crystal, space group, case, method, result
CuGa4MnSe8, R3m, +3% biaxial strain in the (0001) plane, r²SCAN, "electronic density of states near the Fermi level (within about 0.4 eV) 0.179 states/eV per atom; spin polarisation of the electronic states near the Fermi level 74.75 %; largest local spin magnetic moment μ_spin 4.114 μ_B; E_strain 16.61 meV atom⁻¹; average in-plane normal stress (+ tensile, − compressive) 3.946 GPa"
E-phase TiNiSi, -, -1% uniaxial strain along [100], PBEsol, electronic density of states near the Fermi level (within about 0.4 eV) 0.536 states/eV per atom; E_strain 1.048 meV atom⁻¹; axial stress under uniaxial loading (tensile positive) -2.414 GPa
monoclinic Nb-Fe-Co compound NbFe2Co8, C2/m, +3.6% shear strain between [010] and [100], PBEsol, electronic density of states near the Fermi level (within about 0.4 eV) 1.181 states/eV per atom; spin polarisation of the electronic states near the Fermi level -29.05 %; largest local spin magnetic moment μ_spin 2.425 μ_B; E_strain 6.555 meV atom⁻¹; τ 5.339 GPa
monoclinic HfTaTeSSe2, Pm, +1.2% biaxial strain in the (001) plane, r2SCAN+rVV10+SOC, electronic density of states near the Fermi level (within about 0.4 eV) 0.453 states/eV per atom
In4GaAlN3As3, Cm, at 5 GPa, rMS-RPBEl, electronic density of states near the Fermi level (within about 0.4 eV) 0.151 states/eV per atom
TaRuP, Pnma, -, PBEsol, electronic density of states near the Fermi level (within about 0.4 eV) 0.349 states/eV per atom
cubic strontium tantalum oxide Sr6TaO8, Fm-3m, -3% biaxial strain in the (001) plane, PBEsol, "electronic density of states near the Fermi level (within about 0.4 eV) 0.297 states/eV per atom; E_strain 18.53 meV atom⁻¹; average in-plane normal stress (+ tensile, − compressive) -6.098 GPa"
monoclinic Hg5SnSTeSe4, Cm, -, r²SCAN, electronic density of states near the Fermi level (within about 0.4 eV) 0.241 states/eV per atom